{"compound": "Na₅Cl₄Br", "space_group": "R3̄m", "system": "+2.4% biaxial strain in the (11-20) plane, other dimensions held", "method": "PBE+D3(BJ)", "calculated minimum direct band gap [eV]": 4.053}
{"compound": "LaPd₂Ge₂", "space_group": "I4/mmm", "method": "r2SCAN meta-GGA", "remark": "doubtful: it includes the strain energy of another functional's geometry", "enthalpy of formation [eV/atom]": -0.89}